First-principles data

DFT-r2SCAN predicts that Ir$_3$Ru$_2$NiBa$_3$Sb$_5$As (space group No. 1) has a mean distance from Sb to its 4 nearest neighbours of 2.588 Å.
DFT-r2SCAN predicts that Ga4AlBN4BiSb (space group Cm) has a mean distance from Sb to its 4 nearest neighbours of 2.585 Å and a mean distance from Bi to its 4 nearest neighbours of 2.599 Å.
DFT-HSE06 gives CdSiSbAs (space group No. 24) a mean distance from Sb to its 4 nearest neighbours of 2.670 Å.
DFT-r2SCAN gives Lu$_2$SbPO$_8$ (space group No. 111) (remark: doubtful: two programs disagree under PBEsol) a mean distance from Sb to its 4 nearest neighbours of 1.891 Å.
DFT-HSE06 gives Ga$_5$SbAs$_2$Se$_3$ (space group No. 25) a mean distance from Sb to its 4 nearest neighbours of 2.606 Å.
DFT-r2SCAN predicts that Al$_5$InSbAs$_5$ (space group No. 6) has a mean distance from Sb to its 4 nearest neighbours of 2.617 Å and a mean distance from As to its 4 nearest neighbours of 2.509 Å.
DFT-HSE06 gives ordered Ga$_{0.75}$Al$_{0.25}$P$_{0.5}$Sb$_{0.125}$As$_{0.375}$ (space group No. 8) a mean distance from Sb to its 4 nearest neighbours of 2.571 Å and a mean distance from As to its 4 nearest neighbours of 2.457 Å.
DFT-HSE06 predicts that In3GaAl4Sb8 (space group Pm) has a mean distance from Sb to its 4 nearest neighbours of 2.730 Å.
DFT-r2SCAN gives Ga$_4$B$_2$P$_4$SbAs (space group No. 21) a mean distance from Sb to its 4 nearest neighbours of 2.515 Å.
DFT-HSE06 predicts that BiGa$_2$Ni$_4$ZrHf$_3$Sb (space group No. 5) has a mean distance from Sb to its 4 nearest neighbours of 2.579 Å and a mean distance from Bi to its 4 nearest neighbours of 2.625 Å.
DFT-HSE06 predicts that B$_8$P$_2$As$_2$Bi$_3$Sb (space group No. 6) has a mean distance from Sb to its 4 nearest neighbours of 2.221 Å and a mean distance from Bi to its 4 nearest neighbours of 2.277 Å.
DFT-HSE06 gives ordered In$_{0.375}$Ga$_{0.125}$Al$_{0.5}$Sb$_{0.875}$As$_{0.125}$ (space group No. 6) a mean distance from Sb to its 4 nearest neighbours of 2.724 Å and a mean distance from As to its 4 nearest neighbours of 2.585 Å.